According to rev-vdW-DF2, BiMg₂NaTe₅Zn (R3m) has a volume per atom of 32.8 Å³ per atom.
At the r2SCAN meta-GGA level, RbAuO (I4/mmm) shows a heat of formation of -0.94 eV atom⁻¹.
According to HSE06 hybrid DFT, Ga₂Ho (P6/mmm) (remark: 4f moments left out) has a net magnetization of 0.00 μB/atom.
At the HSE06 hybrid DFT level, Ac₂FLa₆NO₁₀ (Pm) shows a calculated band gap of 3.80 eV.
At the r2SCAN+rVV10 level, C₉F₂KNb₂Sc₄Zr₄ (R3̄m) shows a heat of formation of -1.25 eV atom⁻¹.
According to HSEsol, As₃LiO₈ (P2₁/c) has a calculated band gap of 3.26 eV.
According to r2SCAN meta-GGA, a (001)-oriented surface of GeO₃Tl₂ (P1̄) has an E_surf of 0.25 J m-2.
According to r2SCAN+rVV10, Bi₆N₈O₃₂RhTh (Cm) (remark: the magnetic order is undecided) has a net magnetization of 0.06 μB/atom.
At the r2SCAN meta-GGA level, a (101̄4)-oriented surface of B₂CaMnO₆ (R3̄) (on: cation) (remark: with the H2O split) shows a H₂O adsorption energy (ΔE_ads) at a cationic metal or metalloid center of -1.27 eV and a ΔΔE_ads(H₂O − NH₃) at a metal/metalloid ion site of 0.35 eV.
According to r2SCAN+U, at the ground state's structure, BaO₄SiSr (Pnma) has an estimated depth of the Ce³⁺ 5d level below the conduction band edge of 1.34 eV.
According to r2SCAN+D3, RbNa(HNO3)6(NO3)2 (R3) has a volume per atom of 13.3 Å³ per atom.
According to r2SCAN (on a learned potential's structures, which DFT didn't relax again where its forces were small, with any size correction from that potential's own relaxations), orthorhombic perovskite CaO₃Ti (ion: O, by: vacancy, directions: 1) (remark: here with no correction for the supercell's size) has an O vacancy migration barrier along the lowest-energy path of 0.39 eV.
According to r2SCAN meta-GGA, B₂CuPt₄ (P3̄m1) has a net magnetization of 0.00 μB/atom.
At the r2SCAN meta-GGA level, Hf₆MgN₃S₆ (P3̄1m) shows a net magnetization of 0.00 μB/atom.
According to HSE06 hybrid DFT, FKNaO₄SrTa (P2₁/c) has a calculated band gap of 5.65 eV.
According to r2SCAN meta-GGA, the (001) surface of Mn2NbGa (Cmcm) has an E_surf of 1.73 J m-2.